## gaseous W(CF3)F5, name: pentafluoro(trifluoromethyl)tungsten
ωB97M-V//ωB97X-D3(BJ) results
remark: not checked against measurements
first adiabatic ionization energy (cation relaxes to a rearranged structure): 9.14 eV
vertical electron affinity (VEA): 2.87 eV
EA_ad: 3.84 eV
VDE (anion): 4.47 eV

## elemental silicon (Si), Mo_Si, charge -1, spin 1/2, about D2d symmetry, nucleus: Si with 3 Si at 2.35 to 2.36 Å and 1 Mo at 2.41 Å, 2.41 Å from the atom with the most spin, mean of 4 alike
HSE06 hybrid DFT results
net spin within the atom's Voronoi cell: -0.002 electrons
integrated s spin density inside the atomic PAW sphere: -0.005 electrons
integrated p spin density inside the atomic PAW sphere: -0.015 electrons
d-projected spin magnetization within the atom's PAW sphere: 0.006 electrons

## monoclinic hafnium dioxide (#14), Co_i, charge 0, spin 1/2, about C1 symmetry, nucleus: O with 1 Co at 2.01 Å and 3 Hf at 2.12 to 2.16 Å, 2.01 Å from the atom with the most spin
r2SCAN on HSE06 geometries results
remark: in a test radical the isotropic part was over 25% off the all-electron value
¹⁷O hyperfine coupling (A_xx + A_yy + A_zz)/3: -11.8 MHz
anisotropic part b of the ¹⁷O hyperfine interaction (A∥ = a_iso + 2b): -3.63 MHz

## hydrogen-passivated (2×1) reconstruction of the germanium (001) surface, outside the reaction site, reaction B(CH3)3(g) → B(CH3)2* + CH3* (dissociative adsorption) at the two atoms of one dimer (bare Ge and bare Ge), 2.56 nm² surface cell
rev-vdW-DF2//r2SCAN+rVV10 results
remark: r2SCAN+rVV10 missed its lab check on barriers
energy barrier measured from the adsorbed state: 0.51 eV
transition-state energy relative to the separated reactants: 0.14 eV
reverse activation barrier E_a(rev): 1.16 eV
overall barrier height, largest energy difference between any state and a later, higher one: 0.51 eV

## niobium diboride (NbB2) (#191)
r2SCAN meta-GGA results
unit cell dimension a: 3.102 Å
unit-cell parameter c: 3.324 Å
measured: a = 3.089, c = 3.3 Å (ε, AlB2 type)

## theta-aluminium oxide, nearest-neighbor H_i–H_i pair, global-minimum configuration found for each charge state
DD-r2SCAN results
remark: the pair may not be bound; not checked against measurements
lowest diagonal component of the elastic dipole tensor in its principal axes, for charge state -2 and a Fermi level at the valence band edge (positive if it swells the crystal): 4.9 eV
intermediate principal value of the elastic dipole tensor (positive = expansive) for charge state -2, Fermi level at the VBM: 11.3 eV
largest elastic dipole eigenvalue at charge -2, Fermi energy at the valence-band maximum (positive if the lattice expands): 27.5 eV

## tantalum(IV) carbide (TaC) (#225), bound H–vacancy pair, with the vacancy on the C site,, H coordination: 6 Ta, incl. E_f(V_C) vs. elemental C, H source: H2 gas
PBEsol on rescaled r2SCAN geometries results
remark: not checked against measurements
heat of solution without zero-point correction: 0.29 eV
ZPE-corrected solution energy (ZPE from r2SCAN): 0.27 eV

## bare W(110) surface, ordered monolayer of the carboxylic acid C7H6O2 (R-COOH → RCOO* + ½ H2, R = phenyl), molecules packed at 3.54 per nm², 1 to a cell
BEEF-vdW on rev-vdW-DF2 geometries results
remark: this kind of calculation missed its lab check; such changes were mostly too negative; a carboxylate has bent over, and binds through its carbon too
Φ_coated − Φ_uncoated: -0.55 eV

## a-Si3N4 slab terminated by NH2 (4.3 nm⁻²) and NH (4.3 nm⁻²), reaction [C5H7O2]* + MoCp2H2 → H* + [C5H7O2]MoH(C5H5)2 (MoCp2H2 = bis(cyclopentadienyl)dihydridomolybdenum) at a full inhibitor layer of acetylacetone (enol) (bound by Hacac + NH2* → C5H7O2* + NH3; 3.4 per nm²), less one molecule per cell,, 1.16 nm² supercell
optB88-vdW//r2SCAN+rVV10 results
remark: not checked against measurements; a higher saddle may lie on the way; a spectator ligand has slipped on or left its metal; an unconfirmed saddle; its edge-sharing tetrahedra may be unusually reactive; one patch of a glass that a learned potential made; the slab has a lower form
transition-state energy relative to the separated reactants: 3.60 eV
reaction barrier from the adsorbed state: 4.53 eV

## ZnO(0001) (wurtzite, hydroxylated, 5.6 bridging OH/nm²), C atom (in C2H5S; bonded to 2 H, C and S) of reacted EtSH (split into C2H5S (on Zn) and H (on O)), surface coverage 0.92 nm⁻²
PBEsol ΔSCF on r2SCAN+rVV10 geometries results
remark: its lab check passed, but had no case like this; the slab has an unscreened polarization field; the slab's own field lowers the top's lines by roughly 0.2 eV against the substrate's; other products may be lower
C 1s BE (vs. E_vac of the adsorbate-free surface, one-point calibration to experiment): 288.87 eV

## gas-phase dissociative ionization e⁻ + Zr(NH2)3(NMe2) → Zr(NH2)3 + NMe2⁺ + 2 e⁻
ωB97M-V//ωB97X-D3(BJ) results
remark: not checked against measurements; a ground state's spin is unsure; the ion is taken intact, though it has a lower isomer
0 K thermochemical limit for the reaction: 12.55 eV

## ZrN (Fm-3m), randomly placed O atoms on N sites, 2.9 per 100 lattice sites, or 6% of the N sites
DFT (PBEsol) results
density: 7.40 g/cm^3
relative volume difference from the pristine crystal with the same number of sites (uncertain by 0.5 percentage points or more): 0.1 %